Computed values

| formula | space group | case | functional | result |
|---|---|---|---|---|
| SnGe | Pmna | - | DFT (r2SCAN) | unit-cell parameter a 4.316 Å; b lattice parameter 8.720 Å; lattice parameter c 6.099 Å; theoretical density 5.537 g/cm3; mean NN distance 2.569 Å; minimum interatomic distance excluding H atoms 2.485 Å |
| In2AlN3 | Imm2 | (010) surface, 20.3 Å film | HSE06@PBE | theoretical E_gap 1.55 eV |